Computed values

[r²SCAN] layered hexagonal AlN doped with 25 cat% La, held flat, no applied stress, one SQS realization with cell contents Al₃₆La₁₂N₄₈ (remark: not checked against measurements): relative energy (wurtzite phase = 0) = 320.2 meV per formula unit
[r²SCAN] h-BN-like Al₀.₇₅Sc₀.₂₅N with 18.8% Si and 6.25% compensating vacancies on the cation sublattice, constrained to be planar, no applied stress, one SQS realization with cell contents Al₂₄Sc₁₂Si₉N₄₈ (remark: not checked against measurements): relative energy (wurtzite phase = 0) = 137.8 meV per formula unit